Computed values

crystal & symmetry & system & theory & remark & result \\
\hline
Ba2TiVS6 & P-3m1 & - & DFT-PBE & doubtful & D(E) averaged from about 0.2 eV below to about 0.2 eV above EF 0.324 states/eV per atom \\
Cd3B2Sn3C2 & P-6m2 & +1.6% (0001) biaxial strain & DFT-r2SCAN & doubtful & D(E) averaged from about 0.2 eV below to about 0.2 eV above EF 0.203 states/eV per atom \\
Ti3Cr3S & Cm & +2.4% (010) biaxial strain & DFT (LDA) & - & D(E) averaged from about 0.2 eV below to about 0.2 eV above EF 0.792 states/eV per atom; E_strain 12.93 meV per atom; average in-plane normal stress (+ tensile, − compressive) 6.456 GPa \\
titanium monophosphide & Fm-3m & - & AM05 & - & D(E) averaged from about 0.2 eV below to about 0.2 eV above EF 0.619 states/eV per atom; average electron speed at the Fermi level 5.275 10⁵ m/s; Voigt–Reuss–Hill shear modulus 88.72 GPa; E_Hill 222.0 GPa; C11 366.2 GPa; C12 39.69 GPa \\
IrAsF & P3m1 & at 2 GPa & r2SCAN+rVV10 & - & D(E) averaged from about 0.2 eV below to about 0.2 eV above EF 0.953 states/eV per atom; average electron speed at the Fermi level 2.236 10⁵ m/s \\
RuNbN2 & I41/amd & keeping the TiNbN2 lattice & DFT-PBE & - & D(E) averaged from about 0.2 eV below to about 0.2 eV above EF 0.625 states/eV per atom \\
TaNb2V2N5 & R3m & P = 8 GPa & DFT-PBE & - & D(E) averaged from about 0.2 eV below to about 0.2 eV above EF 0.618 states/eV per atom \\
Zr3STe5 & P3m1 & -1% biaxial strain in the (0001) plane & PBE+D3(BJ) & - & D(E) averaged from about 0.2 eV below to about 0.2 eV above EF 0.327 states/eV per atom; E_strain 1.407 meV per atom; average in-plane normal stress (+ tensile, − compressive) -0.859 GPa \\
tantalum metal & Im-3m & +2.4% strain applied along the [110] axis & DFT-PBE & - & D(E) averaged from about 0.2 eV below to about 0.2 eV above EF 1.378 states/eV per atom; average electron speed at the Fermi level 5.729 10⁵ m/s; E_strain 6.062 meV per atom; stress along the uniaxial loading direction (positive for tension) 4.509 GPa \\
Ca3Ga & Fm-3m & - & DFT-PBEsol & - & D(E) averaged from about 0.2 eV below to about 0.2 eV above EF 0.716 states/eV per atom; average electron speed at the Fermi level 3.763 10⁵ m/s \\
indium monobismuthide & P63/mmc & - & DFT (LDA) & doubtful & D(E) averaged from about 0.2 eV below to about 0.2 eV above EF 0.536 states/eV per atom \\
L12 VRh3 & - & +1.6% strain applied along the [001] axis & DFT (LDA) & - & D(E) averaged from about 0.2 eV below to about 0.2 eV above EF 0.600 states/eV per atom; average electron speed at the Fermi level 4.871 10⁵ m/s; E_strain 3.650 meV per atom; stress along the uniaxial loading direction (positive for tension) 5.691 GPa \\
RuCo2Si6 & P-3m1 & +2% biaxial strain in the (11-20) plane & DFT-PBE & - & D(E) averaged from about 0.2 eV below to about 0.2 eV above EF 0.389 states/eV per atom \\
Ag2CuAl2 & Immm & +0.5% (001) biaxial strain & DFT-r2SCAN & - & D(E) averaged from about 0.2 eV below to about 0.2 eV above EF 0.286 states/eV per atom \\
Ba4BiSb & I4mm & (001) plane strained biaxially by -2.4%, remaining dimensions unchanged & DFT (LDA) & - & D(E) averaged from about 0.2 eV below to about 0.2 eV above EF 0.602 states/eV per atom; E_strain 9.461 meV per atom; average in-plane normal stress (+ tensile, − compressive) -1.724 GPa \\
Fe4Co2PtNi & C2/m & - & DFT-PBE & - & D(E) averaged from about 0.2 eV below to about 0.2 eV above EF 0.884 states/eV per atom; spin polarization P close to the Fermi level -62.03 %; maximum atom-resolved spin moment 2.658 μB \\
ordered LiFeP0.5As0.5 & P4mm & - & DFT-PBEsol & - & D(E) averaged from about 0.2 eV below to about 0.2 eV above EF 0.570 states/eV per atom \\
TaNbCN & R3m & - & DFT-r2SCAN & - & D(E) averaged from about 0.2 eV below to about 0.2 eV above EF 0.266 states/eV per atom; average electron speed at the Fermi level 8.185 10⁵ m/s \\
HfZr2Nb2N5 & R3m & P = 12 GPa & DFT-r2SCAN & - & D(E) averaged from about 0.2 eV below to about 0.2 eV above EF 0.325 states/eV per atom \\
ordered Ta0.5Nb0.5Mo0.5W0.5N2 & Pmm2 & shear strain of +4.5% between the [100] and [010] directions & DFT-PBEsol & - & D(E) averaged from about 0.2 eV below to about 0.2 eV above EF 0.395 states/eV per atom \\
Sn2CGe & Pmn21 & P = 1 GPa & DFT-PBE & - & D(E) averaged from about 0.2 eV below to about 0.2 eV above EF 0.088 states/eV per atom \\
PbCdSnTe4 & R3m & -3% strain applied along the [0001] axis & DFT-PBE & - & D(E) averaged from about 0.2 eV below to about 0.2 eV above EF 0.546 states/eV per atom \\
NbTa5IrPt & Pmm2 & on the lattice of NbMo5IrPt & revPBE & - & D(E) averaged from about 0.2 eV below to about 0.2 eV above EF 0.663 states/eV per atom \\
WTiO4 & Cmmm & - & DFT (LDA) & - & D(E) averaged from about 0.2 eV below to about 0.2 eV above EF 0.584 states/eV per atom \\